Q: What does DFT-HSE06 give for a Si atom (bonded to 3 O at 1.61 to 1.62 Å and 1 Cl at 2.03 Å; bonded to the added Cl; 3.7 Å into the amorphous SiO2 from the interface) at an O dangling bond (backed by one Si) with Cl in place of the O (charge 0; 5.5 Å into the amorphous SiO2 from the interface) in a stack of SiO₂/Si(001) (model 3) (remark: one small model of the interface)?
A: The q_Si (IAO, ground state) is 1.69 e.